According to derived from the RPA on formation and cohesion (on r²SCAN's orbitals), CuS2 (P2/m) has a formation energy per S atom by the RPA of -0.19 eV.